Simulation summary

| compound | symmetry | case | theory | result |
|---|---|---|---|---|
| Na2Ga2Se3Te | C2 | using the Ag2Ga2Se3Te cell parameters | SCAN0 | calculated smallest direct gap 3.832 eV |
| Mo2SSe2Te | Pm | +2% isotropic strain within the (001) plane | HSE06+D3 | lowest q = 0 optical phonon frequency ν_opt (minus sign if imaginary) 104.6 cm⁻¹ |